* monoclinic vanadium tin germanide (V3Sn5Ge) (space group C2): DFT (r2SCAN) density 7.995 g/cm³, mean distance to the nearest neighbour 2.796 Å, lattice constant a 5.203 Å, lattice constant b 8.989 Å, lattice constant c 7.274 Å, β of the conventional cell 90.24 °
* tetragonal intermetallic V2MnRu3 (space group P4/mmm), (1 0 1) face, 11.3 Å film: PET-OMat-S (machine-learned potential) (remark: not the ground state) surface energy 2.56 J/m2
* rhombohedral strontium calcium hafnium antimonide (Sr3CaHf4Sb8) (space group R-3m): DFT-PBEsol calculated band gap 0.00 eV
* chalcopyrite AgInS2: hybrid DFT (HSE06) calculated widest gap near the Fermi level 1.514 eV, calculated gap between filled and empty levels 1.514 eV [experiment: band gap = 1.91 eV (chalcopyrite, 300 K, direct, unpolarised light, photoconductivity)]
* cubic strontium boride (SrB6) (space group Pm-3m), (1 1 0) face, 11.8 Å film: TPSS (remark: doubtful: it includes the strain energy of another functional's geometry) surface energy 2.88 J/m2
* trigonal Mg2SiO4 (space group P-3m1), Zn on the Mg site (site 2 of 2), 1 in 12: hybrid DFT (HSE06) calculated widest gap near the Fermi level 6.180 eV, calculated gap between filled and empty levels 6.180 eV [experiment: undoped Mg2SiO4 (forsterite, Pnma): optical gap = 7.5 eV (single crystal, onset of absorption, possibly excitonic, band gap may be higher, optical transmission)]
* monoclinic Ba5SrS4O2 (space group C2/m): hybrid DFT (HSE06) (remark: doubtful: the cell and its end members may not have kept one structure) energy of mixing from Ba5SrO6 and Ba5SrS6 in the C2/m structure 96.77 meV/atom
* intermetallic HfPdCu, (110) thin film, about 7 Å thick: hybrid DFT (HSE06) work function 4.24 eV
* monoclinic titanium vanadium carbide (Ti3V2C5) (space group C2/m), (0 1 0) face, 6.3 Å film: DFT (r2SCAN) density of states within about 0.2 eV of the Fermi level 0.293 states/eV per atom
* pyrite-type PtN2, Ta on the Pt site, 1 in 8: SCAN (remark: doubtful: it includes the strain energy of another functional's geometry) substitution energy 0.05 eV
* tetragonal intermetallic Mg3Sc12Zr (space group P4/mmm), La on the Sc site (site 2 of 5), 1 in 24: DFT-PBEsol substitution energy 0.36 eV
* CaNiIn2 (space group Cmcm): MACE-MPA-0 (machine-learned potential) volume 21.9 Å³/atom
* orthorhombic Ga2GeO5 (space group Pnnm): DFT (r2SCAN) volume 12.4 Å³/atom
* NiBF5 (space group C2/c), S substituting for F (site 1 of 3), 1 in 20: BEEF-vdW (remark: not the ground state) net spin moment of the cell 9.001 μB, largest spin moment on one atom 1.748 μB
* cubic titanium gallium nitride (Ti3Ga2N) (space group P4132), (0 0 1) face, 6.8 Å film: DFT-PBEsol density of states within about 0.2 eV of the Fermi level 0.746 states/eV per atom
* YIr2GaSi (space group P4/nmm), (100) surface, 4.1 Å film: HSE12s (remark: doubtful) density of states within about 0.2 eV of the Fermi level 0.278 states/eV per atom
* Hf2Sb (space group I4/mmm), (001) surface, 4.7 Å film: DFT (LDA) work function 3.76 eV
* Cr8Rh (space group I4/mmm): DFT (LDA) (remark: doubtful: it includes the strain energy of another functional's geometry) formation energy 0.08 eV/atom
* orthorhombic lanthanum iodide (LaI3) (space group Cmcm), 2D sheet, 3 layers: TASK electron affinity 3.33 eV
* YCo2Ga2 (space group I4/mmm): PBEsol+SOC density of states within about 0.2 eV of the Fermi level 0.599 states/eV per atom
* monoclinic intermetallic Ti2CoIn (space group C2/m), (1 0 0) face, 6.2 Å film: DFT (r2SCAN) work function 3.13 eV
* hexagonal ruthenium aluminum silicide (RuAl6Si2) (space group P-62m), (10-10) face, 5.8 Å film: hybrid DFT (HSE06) calculated band gap 0.00 eV
* Ni3InN (space group Pm-3m), Cd substituting for In, 1 in 8: optPBE-vdW density of states within about 0.4 eV of the Fermi level 0.550 states/eV per atom
* triclinic intermetallic Ag4Al7 (space group P1), neutral Ag vacancy (site 4 of 4), 33-atom cell: DFT (r2SCAN) mean outward shift of the defect site's first shell of neighbours -0.055 Å, largest shift of a host atom 0.177 Å
* rhombohedral KO3Br (space group R3m), (11-20) face, 5.9 Å film: HSE06@PBE ionization potential 7.70 eV
* L12 CrPt3 (space group Pm-3m), Ir substituting for Pt, 1 in 24: SevenNet-l3i5 (machine-learned potential) substitution energy 0.26 eV
* WMo2Al8 (space group C2/m), Hg substituting for Al (next to 8 Al, 3 Mo and 1 W), 1 in 24: WC density of states within about 0.4 eV of the Fermi level 0.297 states/eV per atom
* rubidium lithium chromium iodide (Rb2LiCrI6), (10-10) thin film, about 14 Å thick (on the ordered crystal's own axes): DFT (r2SCAN) magnetic moment 0.30 μB/atom
* Ta3Fe (space group Pm-3n), neutral Ta-on-Fe antisite, 32-atom cell: DFT (LDA) density of states within about 0.4 eV of the Fermi level 0.829 states/eV per atom
* tetragonal intermetallic Rh3PtAl4 (space group P4/mmm), neutral Pt vacancy, 32-atom cell: DFT-PBEsol density of states within about 0.4 eV of the Fermi level 0.310 states/eV per atom
* cinnabar-type HgSe (space group P3221), C substituting for Se, 1 in 12: rVV10 substitution energy 5.08 eV
* D019 WIr3 (space group P63/mmc), Zr substituting for W, 1 in 6: DFT-PBEsol substitution energy -1.69 eV